crystal, space group, case, functional, result
YZr2Rh3, P4/mmm, -, DFT (r2SCAN), density of states within about 0.4 eV of the Fermi energy 0.770 states/eV per atom
HfTe, Pnma, -, HISS, density of states within about 0.4 eV of the Fermi energy 0.263 states/eV per atom
intermetallic NbPd2, Fmmm, -, DFT (r2SCAN), density of states within about 0.4 eV of the Fermi energy 0.606 states/eV per atom
HfSnSe2Te2, C2/m, -, DFT (LDA), density of states within about 0.4 eV of the Fermi energy 0.201 states/eV per atom
Sc2NS, R-3m, -, DFT (r2SCAN), density of states within about 0.4 eV of the Fermi energy 0.323 states/eV per atom; maximum zone-centre vibrational frequency of the computational cell 449.4 cm-1
intermetallic HfV2Rh9, P-3m1, -, hybrid DFT (HSE06), density of states within about 0.4 eV of the Fermi energy 0.428 states/eV per atom
intermetallic MnAu7, I4/mmm, -, DFT (r2SCAN), density of states within about 0.4 eV of the Fermi energy 0.317 states/eV per atom; maximum zone-centre vibrational frequency of the computational cell 151.7 cm-1; maximum local spin moment 4.511 Bohr magnetons
intermetallic Hf3Nb3Pd2, Immm, -, r2SCAN+SOC, density of states within about 0.4 eV of the Fermi energy 0.831 states/eV per atom
Nb3VSe2, P4mm, -, optB88-vdW, density of states within about 0.4 eV of the Fermi energy 0.629 states/eV per atom
intermetallic CoPdNi4, P2/m, -, rMS-RPBEl, density of states within about 0.4 eV of the Fermi energy 1.012 states/eV per atom; spin polarisation near the Fermi level -69.99 %; maximum local spin moment 2.046 Bohr magnetons
intermetallic WRu3AlGa, I4/mmm, -, DFT (r2SCAN), density of states within about 0.4 eV of the Fermi energy 0.505 states/eV per atom; maximum zone-centre vibrational frequency of the computational cell 327.0 cm-1
gallium iron nitride GaFeN8, P-1, -, LAK, density of states within about 0.4 eV of the Fermi energy 0.211 states/eV per atom
intermetallic Sr3YAl8, P3m1, at the lattice parameters of Ca3YAl8, hybrid DFT (HSE06), density of states within about 0.4 eV of the Fermi energy 0.441 states/eV per atom
GeSi5C5Sn, P3m1, at 20 GPa, rMS-RPBEl, density of states within about 0.4 eV of the Fermi energy 0.117 states/eV per atom
potassium lead bismuth antimonide K4Pb2Bi3Sb, Cm, -, vdW-DF2, density of states within about 0.4 eV of the Fermi energy 0.796 states/eV per atom; energy relative to the composition-weighted average of K2PbSb2 and K2PbBi2 in their Ibam forms 0.279 meV/atom
Ga4Al3N5AsP, Cm, -, DFT-PBEsol, density of states within about 0.4 eV of the Fermi energy 0.072 states/eV per atom; energy relative to the composition-weighted average of Ga4Al3N5P2 and Ga4Al3N5As2 in their Cm forms 1.483 meV/atom